DFT results

Calculations on As20 Hg3 Si10 Zn7 [C2] with r2SCAN yield a ΔH_f of -0.20 eV/atom.

With r2SCAN+rVV10, we obtain for Ge2 Li8 Se7 Te1 [P2_1/m] a total magnetic moment per atom of 0.00 μB/atom.

Calculations on NaY2OF5 [P3m1] with r2SCAN yield a D_calc of 4.26 g/cc, a formation energy ΔE_cp relative to the most competing phases of 77 meV atom⁻¹ and a cohesive energy of 5.84 eV/atom.

With r2SCAN+rVV10, we obtain for a (10-10)-oriented surface of Li1 Nb1 S1 Se1 [P6_3mc] a surface energy per unit area of 1.55 J/m2.